DFT results

When a (100) slab of anti-bixbyite Zn3N2 (terminated by a half layer of Zn, with a half layer of N, a half layer of N, a half layer of N, a half layer of Zn and 2 Zn beneath) is calculated with r²SCAN, the change in distance of the outermost Zn atoms from the slab midplane on relaxation is -0.71 Å.
We ran r²SCAN on a (10-11) slab of IrCo3Sc2 in R-3m (terminated by a half layer of Co, with Sc beneath) and found that its change in distance of the outermost Co atoms from the slab midplane on relaxation is -0.15 Å.
We ran r²SCAN on a (010) slab of CaBa3O4 in Amm2 (terminated by a half layer of Ba, with O beneath) and found that its change in distance of the outermost Ba atoms from the slab midplane on relaxation is -0.26 Å.
When the (201) surface of BaPd2Se4 in P21/m (ending in Se (out of BaPdSe) over 3 Se, BaPd (out of BaPdSe) and 2 Pd) is calculated with r²SCAN+rVV10, the change in distance of the outermost Se atoms from the slab midplane on relaxation is -0.64 Å.